Computed values

Compound & Symmetry & Theory & Energy of formation [eV per atom] \\
\hline
Zr$_{4}$In$_{2}$N & I4$_{1}$/amd & r2SCAN meta-GGA & -0.83 \\
WAsS & R-3m & r2SCAN+rVV10 & -0.39 \\
MgHg2CdTe4 & I-42m & r2SCAN+rVV10 & -0.46 \\
CsPt9CuSiAs2 & Amm2 & r2SCAN meta-GGA & -0.40 \\
RbErO$_{2}$ & R-3m & r2SCAN0 & -3.04 \\
Pd2ZrS4 & I41/a & r2SCAN meta-GGA & -1.00 \\
Li2Ta2TeO9 & R3c & r2SCAN meta-GGA & -2.38 \\
La2Cu2O5 & Pbam & r2SCAN+U & -2.46 \\